Calculated properties

## Q³ α-cristobalite SiO₂(101) surface (4.9 SiOH nm⁻²), band of the skeletal bend at CH bonded to two C and Hf (the lower in wavenumber of 2 such; 4 modes per cell) at the reacting site after the step O-Hf(C5H5)2Cl* + H2O → O-Hf(C5H5)2(OH)* + HCl (earlier: HfCp2Cl2 binds at O-H and loses Cl as HCl), simulation cell of 1.6 nm²
rev-vdW-DF2 results
remark: not checked against measurements; the product may have lower forms
integrated IR absorption intensity per cell, polarised along the surface normal: 1.9 km/mol